monoclinic Na3CrV2Se6 in C2/m by DFT (r2SCAN) => formation energy -1.13 eV atom⁻¹